C18H4F4N4S4 in P-1, external pressure of 1.5 GPa
functional: LDA
direction-averaged hole mass mh (harmonic mean): 1.647 mₑ

ε-tellurium tetraiodide, (001)-plane biaxial strain: -1.2%
functional: rev-vdW-DF2
direction-averaged hole mass mh (harmonic mean): 1.381 mₑ
ΔE vs. the undeformed cell: 1.049 meV atom⁻¹
direction-averaged in-plane stress σip (positive for tension): -0.315 GPa

AgAl3P2Se2 in P-4m2, with the lattice vectors of AgAl3As2Se2
functional: r2SCAN+D4
remark: doubtful
direction-averaged hole mass mh (harmonic mean): 0.587 mₑ

YInCO in R-3m
functional: PBEsol
direction-averaged hole mass mh (harmonic mean): 0.251 mₑ
shear modulus (VRH average): 74.04 GPa
VRH Young's modulus: 188.1 GPa
single-crystal elastic constant C11: 271.7 GPa
single-crystal elastic constant C12: 70.77 GPa

Bi7SbS12 in Pm
functional: rev-vdW-DF2
direction-averaged hole mass mh (harmonic mean): 2.062 mₑ

YSc4InN6 in P3m1
functional: rMS-RPBEl
direction-averaged hole mass mh (harmonic mean): 0.401 mₑ

AgS2TaO7 in Cmcm, (100)-plane biaxial strain: -1.6%
functional: r2SCAN+D3(BJ)
direction-averaged hole mass mh (harmonic mean): 3.265 mₑ

cubic perovskite cesium manganese trichloride
functional: HSE06
direction-averaged hole mass mh (harmonic mean): 1.098 mₑ
highest spin magnetic moment among all atomic sites: 4.565 Bohr magnetons

BaSrZnP2 in Cmc21
functional: LDA
direction-averaged hole mass mh (harmonic mean): 0.316 mₑ

Lu3CuSiSe7 in P63, with the lattice vectors of La3CuSiSe7
functional: PBEsol
direction-averaged hole mass mh (harmonic mean): 0.918 mₑ

C4H6 in C2/m, (001)-plane biaxial strain: -0.75%
functional: SCC-DFTB+LJ (tight binding)
direction-averaged hole mass mh (harmonic mean): 2.094 mₑ

Sr3WO6 in C2/m, -1% biaxial strain in the (010) plane
functional: PBEsol
direction-averaged hole mass mh (harmonic mean): 2.703 mₑ
ΔE vs. the undeformed cell: 2.240 meV atom⁻¹
direction-averaged in-plane stress σip (positive for tension): -2.301 GPa